AlPt5Ti (space group P4/mmm) by DFT-r2SCAN => titanium 3d density of states at the Fermi energy per eV per titanium atom 0.25, platinum 5d density of states at the Fermi energy per eV per platinum atom 0.32, aluminum 3p density of states at the Fermi energy per eV per aluminum atom 0.11
ZrMn5Al (space group Pnma) by DFT-r2SCAN => zirconium 4d density of states at the Fermi energy per eV per zirconium atom 0.69, manganese 3d density of states at the Fermi energy per eV per manganese atom 0.47, aluminum 3p density of states at the Fermi energy per eV per aluminum atom 0.16
ZnPd2 (space group Pnma) by DFT-r2SCAN => palladium 4d density of states at the Fermi energy per eV per palladium atom 0.17, zinc 3d density of states at the Fermi energy per eV per zinc atom 0.006
Zr6BBi2 (space group P-62m) by DFT-r2SCAN => zirconium 4d density of states at the Fermi energy per eV per zirconium atom 0.42, boron 2p density of states at the Fermi energy per eV per boron atom 0.057, bismuth 6s density of states at the Fermi energy per eV per bismuth atom 0.003, bismuth 6p density of states at the Fermi energy per eV per bismuth atom 0.12
CsCl-type ZnTb by DFT-r2SCAN => terbium 5d density of states at the Fermi energy per eV per terbium atom 1.43, zinc 3d density of states at the Fermi energy per eV per zinc atom 0.022
Ti2Rh2Cu2InAl (space group P-4m2) by DFT-r2SCAN => titanium 3d density of states at the Fermi energy per eV per titanium atom 1.60, rhodium 4d density of states at the Fermi energy per eV per rhodium atom 0.46, copper 3d density of states at the Fermi energy per eV per copper atom 0.28, indium 5s density of states at the Fermi energy per eV per indium atom 0.025, indium 5p density of states at the Fermi energy per eV per indium atom 0.44, aluminum 3p density of states at the Fermi energy per eV per aluminum atom 0.46
TaNi6Zn (space group P4/mmm) by DFT-r2SCAN => tantalum 5d density of states at the Fermi energy per eV per tantalum atom 0.16, nickel 3d density of states at the Fermi energy per eV per nickel atom 0.61, zinc 3d density of states at the Fermi energy per eV per zinc atom 0.008
Bi5La8Se (space group I-4) by r2SCAN+rVV10 => lanthanum 5d density of states at the Fermi energy per eV per lanthanum atom 1.36, lanthanum 4f density of states at the Fermi energy per eV per lanthanum atom 0.12, bismuth 6s density of states at the Fermi energy per eV per bismuth atom 0.008, bismuth 6p density of states at the Fermi energy per eV per bismuth atom 0.14, selenium 4p density of states at the Fermi energy per eV per selenium atom 0.076